Calculated properties

amorphous SiO2 with 4.1 OH/nm², band of the symmetric C-H stretch of CH3 bonded to O (3 modes per cell) at the reacting site after the step O-H* + Si(nPr)(OMe)3 → O-Si(OMe)3* + C3H8, cell covering 1.5 square nanometres by r2SCAN+rVV10 (remark: such values missed their lab check in r2SCAN+rVV10; one small patch, and a learned potential made the glass; the product may have lower forms) → lowest harmonic frequency in the band 3003 cm-1, harmonic wave number of the uppermost mode in the band 3016 cm-1, harmonic vibrational wavenumber for light polarised along the surface normal 3015 cm-1, harmonic frequency ω as probed by a surface-parallel IR field 3006 cm-1